Computed values

La3IrSn (Pnma) by r²SCAN => second-highest principal plasma energy divided by the highest 0.97, planar-surface αs 50 %, daylight transmittance at a film thickness of 10 nm 28 %, plasmonic quality factor −ε1/ε2 at 633 nm 0.00, R at 633 nm 49 %, difference in %R between polarizations (λ = 633 nm) 4 points
AlB2-type TaB2 by r²SCAN => second-highest principal plasma energy divided by the highest 0.96, planar-surface αs 22 %, daylight transmittance at a film thickness of 10 nm 22 %, plasmonic quality factor −ε1/ε2 at 633 nm 0.84, R at 633 nm 71 %, difference in %R between polarizations (λ = 633 nm) 6 points
SrNdPt4 (F-43m) by r²SCAN => second-highest principal plasma energy divided by the highest 1, planar-surface αs 40 %, daylight transmittance at a film thickness of 10 nm 25 %, plasmonic quality factor −ε1/ε2 at 633 nm 0.15, R at 633 nm 59 %, difference in %R between polarizations (λ = 633 nm) 0 points
Sc5Sb4Se (Immm) by r²SCAN => second-highest principal plasma energy divided by the highest 1, planar-surface αs 58 %, daylight transmittance at a film thickness of 10 nm 31 %, plasmonic quality factor −ε1/ε2 at 633 nm 0.00, R at 633 nm 41 %, difference in %R between polarizations (λ = 633 nm) 0 points
Pd2InTe (P-6m2) by r²SCAN => second-highest principal plasma energy divided by the highest 1, planar-surface αs 43 %, daylight transmittance at a film thickness of 10 nm 21 %, plasmonic quality factor −ε1/ε2 at 633 nm 0.00, R at 633 nm 54 %, difference in %R between polarizations (λ = 633 nm) 10 points
Li6CuIn12 (R-3) by r²SCAN+rVV10 => second-highest principal plasma energy divided by the highest 0.92, planar-surface αs 18 %, daylight transmittance at a film thickness of 10 nm 17 %, plasmonic quality factor −ε1/ε2 at 1064 nm 0.78, R at 1064 nm 82 %, difference in %R between polarizations (λ = 1064 nm) 1 points
TmTaB4 (Pbam) by r²SCAN => second-highest principal plasma energy divided by the highest 0.71, planar-surface αs 52 %, daylight transmittance at a film thickness of 10 nm 27 %, plasmonic quality factor −ε1/ε2 at 633 nm 0.00, R at 633 nm 45 %, difference in %R between polarizations (λ = 633 nm) 1 points
1T-PdS2 (P-3m1) by r²SCAN => second-highest principal plasma energy divided by the highest 1, planar-surface αs 37 %, daylight transmittance at a film thickness of 10 nm 15 %, plasmonic quality factor −ε1/ε2 at 633 nm 0.06, R at 633 nm 61 %, difference in %R between polarizations (λ = 633 nm) 9 points
LaGaSn (Cmcm) by r²SCAN => second-highest principal plasma energy divided by the highest 0.90, planar-surface αs 43 %, daylight transmittance at a film thickness of 10 nm 34 %, plasmonic quality factor −ε1/ε2 at 633 nm 0.05, R at 633 nm 49 %, difference in %R between polarizations (λ = 633 nm) 18 points
Ti5Sn3O (P63/mcm) by r²SCAN => second-highest principal plasma energy divided by the highest 0.52, planar-surface αs 47 %, daylight transmittance at a film thickness of 10 nm 26 %, plasmonic quality factor −ε1/ε2 at 633 nm 0.00, R at 633 nm 52 %, difference in %R between polarizations (λ = 633 nm) 14 points
Ti6CN (P-31c) by r²SCAN => second-highest principal plasma energy divided by the highest 1, planar-surface αs 45 %, daylight transmittance at a film thickness of 10 nm 25 %, plasmonic quality factor −ε1/ε2 at 633 nm 0.04, R at 633 nm 56 %, difference in %R between polarizations (λ = 633 nm) 7 points
ScNiSi (Pnma) by r²SCAN => second-highest principal plasma energy divided by the highest 0.60, planar-surface αs 49 %, daylight transmittance at a film thickness of 10 nm 29 %, plasmonic quality factor −ε1/ε2 at 633 nm 0.00, R at 633 nm 51 %, difference in %R between polarizations (λ = 633 nm) 7 points
Hf4Al2CN (P-3m1) by r²SCAN => second-highest principal plasma energy divided by the highest 1, planar-surface αs 48 %, daylight transmittance at a film thickness of 10 nm 29 %, plasmonic quality factor −ε1/ε2 at 633 nm 0.00, R at 633 nm 45 %, difference in %R between polarizations (λ = 633 nm) 5 points
Pt2Si (I4/mmm) by r²SCAN => second-highest principal plasma energy divided by the highest 0.66, planar-surface αs 33 %, daylight transmittance at a film thickness of 10 nm 27 %, plasmonic quality factor −ε1/ε2 at 633 nm 0.36, R at 633 nm 64 %, difference in %R between polarizations (λ = 633 nm) 21 points
MnFeB2 (Amm2) by r²SCAN => second-highest principal plasma energy divided by the highest 0.94, planar-surface αs 44 %, daylight transmittance at a film thickness of 10 nm 24 %, plasmonic quality factor −ε1/ε2 at 633 nm 0.00, R at 633 nm 54 %, difference in %R between polarizations (λ = 633 nm) 9 points
Hf4NbN4 (I4/m) by r²SCAN => second-highest principal plasma energy divided by the highest 1, planar-surface αs 40 %, daylight transmittance at a film thickness of 10 nm 25 %, plasmonic quality factor −ε1/ε2 at 633 nm 0.08, R at 633 nm 59 %, difference in %R between polarizations (λ = 633 nm) 21 points
Pr12Ni6Zn (Im-3) by r²SCAN => second-highest principal plasma energy divided by the highest 1, planar-surface αs 38 %, daylight transmittance at a film thickness of 10 nm 25 %, plasmonic quality factor −ε1/ε2 at 633 nm 0.25, R at 633 nm 58 %, difference in %R between polarizations (λ = 633 nm) 0 points
YHfN (P-6m2) by r²SCAN => second-highest principal plasma energy divided by the highest 1, planar-surface αs 52 %, daylight transmittance at a film thickness of 10 nm 36 %, plasmonic quality factor −ε1/ε2 at 633 nm 0.00, R at 633 nm 47 %, difference in %R between polarizations (λ = 633 nm) 17 points
Sc3Zr2N4 (P-3m1) by r²SCAN => second-highest principal plasma energy divided by the highest 1, planar-surface αs 42 %, daylight transmittance at a film thickness of 10 nm 45 %, plasmonic quality factor −ε1/ε2 at 633 nm 0.53, R at 633 nm 62 %, difference in %R between polarizations (λ = 633 nm) 1 points
D03 Mn3Si by r²SCAN => second-highest principal plasma energy divided by the highest 1, planar-surface αs 50 %, daylight transmittance at a film thickness of 10 nm 25 %, plasmonic quality factor −ε1/ε2 at 532 nm 0.00, R at 532 nm 48 %, difference in %R between polarizations (λ = 532 nm) 0 points
Hg2TeS (R3m) by r²SCAN+rVV10 (remark: only rough, in a semimetal) => second-highest principal plasma energy divided by the highest 1
A15 Ti3Ir by r²SCAN => second-highest principal plasma energy divided by the highest 1, planar-surface αs 38 %, daylight transmittance at a film thickness of 10 nm 18 %, plasmonic quality factor −ε1/ε2 at 633 nm 0.20, R at 633 nm 65 %, difference in %R between polarizations (λ = 633 nm) 0 points
RhZn7 (Fm-3m) by r²SCAN => second-highest principal plasma energy divided by the highest 1, planar-surface αs 33 %, daylight transmittance at a film thickness of 10 nm 19 %, plasmonic quality factor −ε1/ε2 at 633 nm 0.188, R at 633 nm 60 %, difference in %R between polarizations (λ = 633 nm) 0 points
TaAu3 (P4/nmm) by r²SCAN => second-highest principal plasma energy divided by the highest 1, planar-surface αs 32 %, daylight transmittance at a film thickness of 10 nm 29 %, plasmonic quality factor −ε1/ε2 at 633 nm 0.67, R at 633 nm 65 %, difference in %R between polarizations (λ = 633 nm) 23 points